Calculated properties

crystal & system & theory & remark & log10 of the first-order rate constant for reaction of the adsorbed species, in s⁻¹, at 250 °C \\
\hline
bare Ru(0001) & reaction Ru(acac)2(CO)2 → Ru(acac)(CO)2* + acac* (Ru(acac)2(CO)2 = bis(acetylacetonato)dicarbonylruthenium) at a full inhibitor layer of butanethiol (bound by BuSH → C4H9S* + ½ H2; 5.7 per nm²), 1.57 nm² cell, gas at 10 Pa & transition-state theory on optB88-vdW//r²SCAN+rVV10 & not checked against measurements; a structure isn't fully relaxed; a surface atom is drawn up, over an unknown barrier; from a constrained structure, not a true saddle; with estimated vibrations & -61.3 \\
amorphous Si3N4 with 4.3 NH2 and 4.3 NH per nm² & reaction Mo(CO)6 → MoC6O6(NH2)* (in which the surface's Si-N bond parts, with what it took from the surface in brackets) at a full inhibitor layer of octylphosphonic acid (bound by OctPO3H2 + NH2* → PC8H18O3* + NH3; 4.3 per nm²), 1.16 nm² cell, gas at 10 Pa & transition-state theory on rev-vdW-DF2//r²SCAN+rVV10 & not checked against measurements; from a constrained structure, not a true saddle; its edge-sharing tetrahedra may be unusually reactive; one patch of a glass that a learned potential made; other bonds change too; the slab has a lower form; with estimated vibrations & -68.5 \\
bare W(110) surface & reaction [C4H9S]* + Hf(OtBu)4 → OtBu* + [C4H9S]Hf(OtBu)3 (Hf(OtBu)4 = tetrakis(tert-butoxo)hafnium) at a full inhibitor layer of butanethiol (bound by BuSH → C4H9S* + ½ H2; 6.1 per nm²), 1.48 nm² cell, gas at 10 Pa & transition-state theory on optB88-vdW//r²SCAN+rVV10 & not checked against measurements; a surface atom is drawn up, over an unknown barrier; an inhibitor lifts off the surface, over an unknown barrier; from a constrained structure, not a true saddle; with estimated vibrations & -74.6 \\
model native oxide of Mo: a-MoO3, 4.1 OH nm⁻² & reaction Ru(tmm)(CO)3 → Ru(tmm)(CO)2* + CO (Ru(tmm)(CO)3 = tricarbonyl(trimethylenemethane)ruthenium), 1.46 nm² cell, gas at 10 Pa & transition-state theory on HSE06-D3(BJ)//r²SCAN+rVV10 & r2SCAN+rVV10 missed its lab check on sticking probabilities; an approximate top, which may be no true saddle; its electronic state is in doubt; one patch of a glass that a learned potential made & -2.9 \\
amorphous InGaZnO4 with 6.9×10¹⁴ OH/cm² & reaction Ru(tmm)(CO)3 → Ru(tmm)(CO)2* + CO (Ru(tmm)(CO)3 = tricarbonyl(trimethylenemethane)ruthenium) at a full inhibitor layer of aniline (bound by aniline + OH* → C6H6N* + H2O; 4.3 per nm²), less one molecule per cell,, 1.16 nm² cell, gas at 10 Pa & transition-state theory on rev-vdW-DF2//r²SCAN+rVV10 & not checked against measurements; a higher saddle may lie on the way; one patch of a glass that a learned potential made; the slab has a lower form; with estimated vibrations & -16.2 \\
monoclinic ZrO2(-111), hydroxylated (4.5 bridging OH per nm²) & reaction O-H* + Ru(cymene)(chd) → O-Ru(cymene)(chd·H)* (Ru(cymene)(chd) = (1,3-cyclohexadiene)(p-cymene)ruthenium), 1.33 nm² cell, gas at 10 Pa & transition-state theory on optB88-vdW//r²SCAN+rVV10 & r2SCAN+rVV10 missed its lab check on sticking probabilities; a lower path may exist; the saddle may be that of another motion; with estimated vibrations & 4.3 \\
non-crystalline RuO2 skin on Ru(0001) carrying 3.8 OH groups per nm² (native oxide of ruthenium, modelled) & reaction [C5H7O2]* + Ru(tmm)(CO)3 → [C5H7O2]Ru(tmm)(CO)2* + CO (Ru(tmm)(CO)3 = tricarbonyl(trimethylenemethane)ruthenium) at a full inhibitor layer of acetylacetone (enol) (bound by Hacac + OH* → C5H7O2* + H2O; 2.5 per nm²), less one molecule per cell,, 1.57 nm² cell, gas at 10 Pa & transition-state theory on rev-vdW-DF2//r²SCAN+rVV10 & not checked against measurements; a structure isn't fully relaxed; an upper limit; from a constrained structure, not a true saddle; its electronic state is in doubt; one patch of a glass that a learned potential made; the true top may be higher; with estimated vibrations & -13.4 \\
amorphous SiO2 with 4.1×10¹⁴ OH/cm² & reaction O-[C5H10F3Si]* + HfCl4 → O-HfCl3* + [C5H10F3Si]Cl at a full inhibitor layer of (dimethylamino)dimethyl(3,3,3-trifluoropropyl)silane (bound by SiMe2(C2H4CF3)(NMe2) + H* → SiC5H10F3* + C2H7N; 2.1 per nm²), less one molecule per cell,, 1.45 nm² cell, gas at 10 Pa & transition-state theory on optB88-vdW//r²SCAN+rVV10 & not checked against measurements; one patch of a glass that a learned potential made; the slab has a lower form; with estimated vibrations & 0.7 \\